hydrogen bromide in Fm-3m by MS2 (remark: doubtful: it includes the strain energy of another functional's geometry) => energy difference ΔE with respect to the Cmc21 phase 1226 meV/atom